Simulation summary

| Crystal | Symmetry | System | Theory | Remark | Result | observed |
|---|---|---|---|---|---|---|
| magnesium zinc cadmium telluride Mg$_3$Zn$_2$CdTe$_6$ | No. 157 | - | HSE06@PBE | - | computed E$_g$ 2.16 eV | - |
| (110)-oriented half-Heusler YPtSb surface | - | d$_{slab}$ = 11.5 Å | r2SCAN+rVV10 | - | electron work function 3.66 eV | - |
| WSSe | - | neutral S vacancy in a sheet, 36-atom cell | HSE06 | - | computed largest gap near E$_F$ 1.770 eV; computed highest occupied to lowest unoccupied eigenvalue gap 1.770 eV | - |
| tantalum niobium nitride Ta$_2$NbN$_3$ | - | thin film exposing the (10-10) face, slab thickness of about 14 Å, indexed in the ordered cell, N atoms nearest the surface replaced with P | RPBE | - | electron work function 4.79 eV | - |
| TiVNb2O8 | Immm | - | HSE06 | - | total magnetic moment per atom 0.24 μ_B/atom | - |
| Ga2Al2P3Cl3 | - | (100) film, about 10 Å thick (on the ordered crystal's own axes), with Sb for the outermost P | PBEsol | - | conduction band minimum below the vacuum level 3.77 eV | - |
| WTi3C4 | R-3m | (11-20) surface, 6.1 Å film | PBEsol | doubtful: it includes the strain energy of another functional's geometry | surface energy per unit area 3.69 J/m^2 | - |
| Hf2Te3S3 | Pm | - | r2SCAN+rVV10 | - | near-Fermi-level density of states (DOS, window half-width ≈ 0.2 eV) 0.178 states/eV per atom | - |
| Al$_2$CS | No. 160 | - | PBEsol | - | E$_{form}$ 0.05 eV/atom | - |
| lead tin sulfide PbSnS$_2$ | No. 166 | (11-20) slab, d$_{slab}$ = 8.4 Å | HSEsol | - | computed E$_g$ 1.66 eV | bulk PbSnS2 (Pnma): optical gap 1.05 eV |
| In2GaP2Sb | P3m1 | Mg substituting for In (next to 3 P and 1 Sb), 25% Mg | r2SCAN | - | computed highest occupied to lowest unoccupied eigenvalue gap 0.000 eV | - |
| tantalum niobium vanadium nitride TaNbVN$_3$ | No. 38 | - | PBE | - | near-Fermi-level density of states (DOS, window half-width ≈ 0.4 eV) 0.157 states/eV per atom | - |